Calculated properties

tetragonal Ga8PtSc2 in P4/mmm | DFT (r2SCAN) | EFG tensor eigenvalue V_zz for Pt 5.40 ×10²¹ V/m² | platinum electric field gradient (EFG) asymmetry parameter 0.00
monoclinic AuPt2Pd5 in C2/m | DFT (r2SCAN) | EFG tensor eigenvalue V_zz for Pt -0.91 ×10²¹ V/m² | platinum electric field gradient (EFG) asymmetry parameter 0.20 | EFG tensor eigenvalue V_zz for Au -6.85 ×10²¹ V/m² | gold electric field gradient (EFG) asymmetry parameter 0.04 | absolute value of the nuclear quadrupole coupling constant of gold 90.6 MHz | highest nuclear quadrupole resonance frequency of gold 45.3 MHz